First-principles data

formula	space group	functional	crystallographic density D_x [g/cm3]	mean nearest-neighbor separation [angstrom]	a-axis lattice constant [angstrom]	lattice parameter b [angstrom]	lattice parameter c [angstrom]	average of the 8 shortest interatomic distances from the Fe site [angstrom]
FeCoNiSi6	Imm2	DFT-PBEsol	4.989	2.297	3.756	5.350	11.33	2.296